Computed values

alpha-Si3N4 [P31c], substitutional B on the Si site (B(Si)) (site 2 of 2), 1-in-12 replacement by PET-OMat-S+D3(BJ) (machine-learned potential) -> substitution energy 2.2 eV
In9Al2GaSe12 [P31m] by rev-vdW-DF2 (remark: doubtful: it includes the strain energy of another functional's geometry) -> energy of mixing from In3GaSe4 and In3AlSe4 in the P3m1 structure -1.679 meV/atom
O3-NaCoO2 [R-3m], Cl substituting for O, 25% Cl by vdW-DF-cx (remark: doubtful: the moment doesn't fit the electron count, so bands are partly filled on this k-mesh) -> net spin moment of the cell 6.291 μB, largest spin moment on one atom 2.557 μB
rhombohedral Al8P4Sb3As [R3m], neutral antisite Al on the P sublattice (Al(P)) (site 2 of 2), 32-atom simulation cell by PBE+D3(BJ) (remark: doubtful: the moment doesn't fit the electron count, so bands are partly filled on this k-mesh) -> net spin moment of the cell 1.556 μB, largest spin moment on one atom 0.525 μB
tetragonal NiW(110) slab [P4/mmm], film 3.7 angstroms in thickness by r²SCAN -> surface energy 2.8 J/m2
tetragonal ZnCdTe2(110) slab [I-42d], film 4.4 angstroms in thickness by PBE -> theoretical smallest direct gap 2.292 eV
hexagonal TiWSi2(010) slab [P-6m2], film 7.4 angstroms in thickness by LDA -> density of states within about 0.2 eV of the Fermi level 0.820 states/eV per atom
Pt2Mo-type Ni2V(001) slab, film 11.1 angstroms in thickness by r²SCAN -> theoretical band gap 0.0 eV